Simulation summary

[LDA on r²SCAN+rVV10 geometries] freestanding (001)-oriented brookite (Pbca) TiO2 film 6 cation layers thick, planes indexed using lattice constants 9.2, 5.4, 5.1 Å, after adsorption of 7 H2O on each face of the 50 Å² cell (remark: not checked against measurements; some molecules are loosely bound and turn easily; sensitive to the arrangement of H): magnitude of the difference between its faces' vacuum levels = 0.01 eV